crystal & space group & system & theory & remark & γ$_{surf}$ [J/m²] \\
\hline
rock-salt AlAs & Fm-3m & (001) surface, 7.9 Å film & PET-OMAD-S (machine-learned potential) & - & 0.57 \\
boron subarsenide (B$_{6}$As) & R-3m & (10-11) slab, slab thickness = 9.7 Å & r2SCAN meta-GGA & doubtful: it includes the strain energy of another functional's geometry & 2.83 \\
In$_{3}$P$_{2}$Sb & I-4m2 & (100) slab, slab thickness = 4.4 Å & DFT (PBE) & - & 0.37 \\
Ba$_{2}$HfO$_{4}$ (barium hafnium oxide) & I4/mmm & (001) slab, slab thickness = 20.3 Å & DFT (PBE) & - & 0.48 \\